DFT results

- MgSn2O3 in Pmmn: r²SCAN+D3(BJ) lattice constant a 3.782 Å, lattice parameter b 11.37 Å, lattice parameter c 4.760 Å
- AuCu3-type TmIn3: PET-OMat-S (machine-learned potential) formation energy from the elements -0.37 eV per atom
- ZrFe6Ge6 in P6/mmm, neutral iron antisite on the germanium site (site 2 of 3), relative to the pure elements, supercell of 39 atoms: PET-OMat-S (machine-learned potential) (remark: not the ground state) ΔEf 0.51 eV
- Mg2La2Sb2N in I4/mmm, (100) slab, 9.1 Å thick film: r2SCAN meta-GGA ionization energy 3.35 eV
- SrAu2Ag2 in I4/mmm, lithium at the silver position, 1-in-10 replacement: r²SCAN+SOC (remark: doubtful: it includes the strain energy of another functional's geometry) substitutional energy -0.60 eV
- τ-MnAl in P4/mmm, Ag substituting for Mn, 1 in 16: vdW-DF2 (remark: doubtful) net magnetic moment of the simulation cell (spin only) 33.34 Bohr magnetons
- Al7P2As5 in Imm2, neutral phosphorus-site vacancy, supercell size: 28 atoms: r²SCAN+D4 net magnetic moment of the simulation cell (spin only) 1 Bohr magnetons, largest on-site spin moment 0.103 Bohr magnetons
- HgGa4As4S in R3m, (11-20) slab, 8.0 Å thick film: DFT (PBEsol) E_vac − E_CBM 3.97 eV
- MoSiC2 in R3m: DFT (PBEsol) DOS near EF (about ±0.4 eV) 0.401 states/eV per atom
- beta-CsBiS2 in P2_1/c, (001) slab, 10.8 Å thick film: r2SCAN meta-GGA calculated min. direct gap 2.166 eV [experimental value: bulk CsBiS2 (β, CsSbS2 type, P21/c): band gap 1.43 eV]
- TiFeAs in P-62m: HSE06 hybrid DFT (remark: doubtful: it includes the strain energy of another functional's geometry) formation energy from the elements -0.33 eV per atom
- CaAuAs in P6_3mc, (11-20) slab, 6.6 Å thick film: TM E_vac − E_CBM 3.26 eV